{"formula": "GaAl₃O₆", "sg": "R3, No. 146", "xc": "DFT-LDA", "V/N [Å³ per atom]": 8.6}
{"formula": "sodium lanthanum titanate (NaLaTi₂O₆)", "sg": "Amm2, No. 38", "case": "-1.2% biaxial strain in the (010) plane", "xc": "GGA-PBEsol", "remark": "doubtful", "effective mass of electrons [m0]": 0.59}